| compound | symmetry | system | method | theoretical widest DOS gap near the Fermi level E_F [eV] | theoretical HOMO-LUMO gap [eV] |
|---|---|---|---|---|---|
| InAl5Sb6 | C222 | neutral V_Al (site 2 of 3), 24-atom supercell | DFT-PBE | 0.760 | 0.000 |
| BaCaTi2O6 | Amm2 | neutral V_Ti, 30-atom supercell | SCAN | 1.990 | 1.990 |